crystal; system; functional; remark; ¹¹⁵In quadrupole coupling C_Q (eQV_zz/h) [MHz]; η_Q
amorphous InGaZnO4 with a low mass density of 4.75 g cm⁻³; "In atom (bonded to 5 O; 3.88 Å from the defect) at an O vacancy holding one H (charge +1; as H on metal; the missing O was bonded to 2 In, 1 Ga and 1 Zn; nearest metals Zn at 2.1 Å, Ga at 2.2 Å, In at 2.6 Å, In at 2.7 Å and Ga at 3.3 Å)"; r²SCAN; "such values missed their lab check, which had only other elements; a learned potential made the glass; the sign means little, as η is near 1"; -185; 0.99